Simulation summary

Task: estimate the r2SCAN result for NbVNi6 (P-6m2).
Answer: near-Fermi-level density of states (DOS, window half-width ≈ 0.2 eV) 0.697 states/eV per atom

Q: What does PBEsol give for Pd8Sn3 (C2/m) (+4.5% uniaxial strain along [100], other dimensions held) (remark: doubtful: the average over energy may be far from the value at the Fermi level itself, and can even change the other way)?
A: The near-Fermi-level density of states (DOS, window half-width ≈ 0.4 eV) is 0.477 states/eV per atom.

Q: What does HSE03 give for Ag5Au3 (P2/m)?
A: The V/N is 17.6 Å³ per atom.

Task: estimate the HISS result for C10H6B2F4N4 (C2/m) (at 4 GPa) (remark: doubtful).
Answer: harmonic mean of the directional hole effective masses 4.321 m_0